## gaseous WO(OMe)⁻, triplet, anion of: methoxooxotungsten
ωB97X-D3(BJ) results
remark: a ground state's spin is unsure
Hirshfeld partial charge on tungsten: -0.17 e
net Hirshfeld charge on the single-atom oxygen ligand of the central tungsten: -0.50 e
Hirshfeld charge on the methoxy ligand: -0.33 e
Hirshfeld spin on W: 2.04
unpaired spin population on the terminal O of the central W from Hirshfeld analysis: -0.04
Hirshfeld spin population on the methoxy ligand: 0.00